Calculated properties

LDA gives B2 PdCu (at 12 GPa) (remark: without LO-TO splitting) an ω_max(Γ) of 256 1/cm.